wolframite InTaO4 in P2/c, Nb-on-Ta substitution (Nb_Ta), substitution level 1/4 by PBEsol+DMFT => largest persistent d-electron local moment in the paramagnet 0.000 μB, max. instantaneous d moment 1.353 μB
LaTlSeTe in R3m by PET-MAD-S 1.6 (machine-learned potential) (remark: without LO-TO splitting) => ω_max(Γ) 135 cm⁻¹
Cs2K2NiO4 in Cm by r2SCAN meta-GGA => V/N 21.1 Å³ per atom
NbPtS2Te2 in P1 by r²SCAN+D3(BJ) => V/N 22.8 Å³ per atom
CdBe2HgTe4 in I-42m by r2SCAN meta-GGA => elastic tensor component C33 75.54 GPa, elastic tensor component C44 29.03 GPa, mixing enthalpy with respect to I-42m CdHg3Te4 and I-42m CdBe3Te4 30.62 meV/atom, Poisson's ratio (Voigt–Reuss–Hill average) 0.298, aggregate compressional wave velocity VP 3.605 km/s, S-wave velocity of the polycrystalline material 1.933 km/s
Sr2P2O7 in C2/m by DD-r²SCANH => theoretical energy band gap 8.84 eV
CaBi2O6 in P-31m, neutral O-site vacancy (V_O), supercell of 27 atoms by DD-PBE0 => theoretical largest spacing between adjacent energy levels near the Fermi level 2.549 eV, theoretical gap between the highest occupied and lowest unoccupied levels 2.549 eV
(11-20) CaHg2 surface in P6/mmm, film thickness 9.8 Å by r2SCAN meta-GGA => E_surf 0.80 J/m^2
Ti3Mo2Al in P4/mmm, neutral Ti-on-Mo antisite, 24-atom cell, from the pure elements by HSE06 hybrid DFT (remark: doubtful: it includes the strain energy of another functional's geometry) => formation enthalpy 0.01 eV
FeCo5Pd in R3m, (11-20) surface, 6.3 Å film by DFT (PBEsol) => vacuum work function 4.56 eV
GaAl3As2P2 in Pm, neutral As-site vacancy (V_As) (next to 4 Al), supercell of 32 atoms by WC => net magnetic moment of the simulation cell (spin only) 0.926 μB, maximum site-projected spin moment 0.051 μB
LaPdZnGe2 in I-4m2 by DFT (PBEsol) => bulk modulus B 105 GPa
RaAg2SnSe4 in I222 by r2SCAN meta-GGA => V/N 29.7 Å³ per atom
SnZnSSe in P3m1 by GLLB-SC => hole effective mass (harmonic mean over directions) 0.466 m₀
(010) Zr2ZnAl surface in Amm2, film thickness 8.4 Å by r2SCAN meta-GGA => ⟨dNN⟩ 2.686 angstrom, film thickness (nucleus to nucleus) 6.518 angstrom, closest atom–atom distance 2.548 angstrom
TiB2 in P-3m1, Zr-on-Ti substitution (Zr_Ti), substitution level 1/18 by vdW-DF3-opt2 => ΔE_sub 0.65 eV
InGa2AlAs4 in P-42m, Mg-on-In substitution (Mg_In), substitution level 1/4 by DFT-LDA (remark: doubtful: it includes the strain energy of another functional's geometry) => ΔE_sub 0.05 eV
SrRhNiGa2 in I-4m2, Pt-on-Rh substitution (Pt_Rh), substitution level 1/5 by r2SCAN meta-GGA => a 4.137 angstrom, cell parameter along the c axis 10.91 angstrom, average distance from the impurity site to the 4 nearest atoms 2.463 angstrom, per-atom volume change ΔV/V0 0.123 %
Ni3PtTiSi3 in Cmm2 by SOGGA => near-Fermi-level density of states (DOS, window half-width ≈ 0.4 eV) 0.525 states/eV per atom
Mg2Cd2ZnTe5 in I-4m2, neutral Zn vacancy, 50-atom cell, from the pure elements by SevenNet-l3i5+D3(BJ) (machine-learned potential) => formation enthalpy 1.40 eV
(101) Ag3Cu7 surface in P4/mmm, film thickness 11.2 Å by DFT (PBEsol) => vacuum work function 4.43 eV
(10-10) KFeMo2O8 surface in P-3m1, film thickness 14.8 Å by HSE12 => electron affinity (EA) 3.99 eV
(100) Ba2Ag2CoO2Se2 surface in I4/mmm, film thickness 4.0 Å by r2SCAN meta-GGA => maximum site-projected spin moment 2.468 μB
BaAgSi in Immm by BLYP (remark: doubtful: it includes the strain energy of another functional's geometry) => formation energy per atom -0.42 eV/atom
CaPdCuGa in R3m by PET-OMAD-S (machine-learned potential) => elastic tensor component C44 15.48 GPa, Poisson's ratio (Voigt–Reuss–Hill average) 0.294, aggregate compressional wave velocity VP 3.767 km/s, S-wave velocity of the polycrystalline material 2.033 km/s, ΘD (elastic) 252.5 K
RhPtGe2 in Pmn2_1, Co-on-Rh substitution (Co_Rh), substitution level 1/8 by MACE-MPA-0 (machine-learned potential) => ΔE_sub 0.79 eV
AuGeTe4, (100) film, about 10 Å thick (on the ordered crystal's own axes), with Se for the outermost Te by DFT-LDA => vacuum work function 5.64 eV
Mg2Cd5HgTe8 in Cm by DD-r²SCANH => theoretical largest spacing between adjacent energy levels near the Fermi level 1.988 eV, theoretical gap between the highest occupied and lowest unoccupied levels 1.988 eV
CuZn3InS5 in P1, Mg-on-Zn substitution (Mg_Zn) (site 6 of 6), substitution level 1/12 by GAM => theoretical largest spacing between adjacent energy levels near the Fermi level 1.404 eV, theoretical gap between the highest occupied and lowest unoccupied levels 1.404 eV
Zr2PtSi2 in P4/mbm by HISS+SOC => near-Fermi-level density of states (DOS, window half-width ≈ 0.2 eV) 0.345 states/eV per atom
Pt5Ag3 in Cmmm, neutral Pt-site vacancy (V_Pt) (site 3 of 3), 32-atom supercell, Pt-rich conditions by HSE06 hybrid DFT (remark: doubtful: it includes the strain energy of another functional's geometry) => formation enthalpy 1.07 eV
Sn5Si7 in Pmm2, Co-on-Si substitution (Co_Si) (site 3 of 7), substitution level 1/14 by r2SCAN meta-GGA (remark: doubtful) => net magnetic moment of the simulation cell (spin only) 0.375 μB, maximum site-projected spin moment 0.649 μB